Computed values

Crystal & Symmetry & Case & Method & Result \\
\hline
PbZnS$_2$ & I-42d, no. 122 & - & GW (G0W0@r2SCAN) & computed direct band gap 1.987 eV \\
K$_2$S$_3$ & Cmc2$_1$, no. 36 & [100] axis strained uniaxially by +1.6% & HSE06 & computed direct band gap 2.310 eV \\
CCl$_3$F$_3$Si & C2/m, no. 12 & uniaxial strain ∥ [100]: +2.4%, transverse dimensions constant & vdW-DF-C09 & computed direct band gap 6.330 eV \\
CaAl$_2$ZrO$_6$ & R32, no. 155 & - & QSGW & computed direct band gap 6.778 eV \\
Zr$_2$Hf$_2$S$_7$Se & Cm, no. 8 & at a pressure of 8 GPa & CAM-B3LYP & computed direct band gap 3.176 eV \\
ZrGeO$_4$ & I4$_1$/a, no. 88 & under biaxial strain of -1.5% in the (001) plane, other dimensions fixed & HSEsol & computed direct band gap 6.094 eV \\
B$_6$NP$_5$ & Pmm2, no. 25 & under biaxial strain of +3% in the (001) plane, other dimensions fixed & DD-RSH-CAM & computed direct band gap 1.657 eV; median photon energy of the optical transitions 6.970 eV \\
MgAlInHfO$_6$ & R3, no. 146 & - & r2SCAN & computed direct band gap 4.392 eV \\
CsNaBi$_2$Ti$_4$O$_{12}$ & Amm2, no. 38 & - & HSE06 & computed direct band gap 4.220 eV \\
tetragonal PbTiO3 & P4mm & +1.5% shear strain between [110] and [001] & HSE06 & computed direct band gap 3.960 eV; directionally averaged hole effective mass (harmonic mean) 0.550 mₑ; strain-induced change in total energy 0.418 meV per atom; stress in shear 0.662 GPa \\
MgAgCl$_3$ & R-3, no. 148 & - & B3LYP & computed direct band gap 4.941 eV \\
Ca$_6$SnSiO$_2$ & P4/mmm, no. 123 & ε$_{biax}$ = -2.4% in the (110) plane & HSE06 & computed direct band gap 0.170 eV \\
Pb$_3$Mg$_2$Se$_5$ & R-3m, no. 166 & ε$_{biax}$ = +2% in the (11-20) plane & HSE06 & computed direct band gap 1.168 eV; strain-induced change in total energy 5.910 meV per atom; mean biaxial stress (tension positive) 1.831 GPa \\
MgCd$_4$O$_5$ & I4/m, no. 87 & [100] axis strained uniaxially by +1% & r2SCAN & computed direct band gap 1.638 eV \\
C$_6$H$_8$N$_2$O$_2$ & P2$_1$/c, no. 14 & ε$_{biax}$ = +1% in the (010) plane & LDA & computed direct band gap 2.396 eV \\
InAlS$_2$ & Cm, no. 8 & - & HSE06 & computed direct band gap 1.827 eV \\
MgAg2GeSe4 & I-42m & - & HSE06 & computed direct band gap 1.176 eV \\
SbCl$_5$ & P2$_1$/c, no. 14 & at a pressure of 2 GPa & HSE06+D3(BJ) & computed direct band gap 2.954 eV; directionally averaged hole effective mass (harmonic mean) 2.050 mₑ \\
Cs$_2$Mg$_2$Zn$_6$As$_3$P$_3$ & Fmm2, no. 42 & Fmm2 ordering, 47% unlike pairs & HSE06 & computed direct band gap 1.124 eV; energy measured from that of the C2 ordering with an unlike-pair fraction of 73% 3.627 meV per atom \\
Al$_4$Se$_4$TeS & Pmm2, no. 25 & ε$_{biax}$ = -1.5% in the (100) plane & HSE06 & computed direct band gap 3.332 eV \\
S & P3221 & +4.5% biaxial strain in the (11-20) plane, other dimensions held & evGW@r2SCAN & computed direct band gap 4.435 eV \\
C$_4$H$_{10}$Se & P2$_1$, no. 4 & - & mTASK & computed direct band gap 5.655 eV \\
GeSi5 & P3m1 & - & B3LYP & computed direct band gap 2.058 eV \\
RbKCuP & P21/m & - & TPSSh & computed direct band gap 1.789 eV \\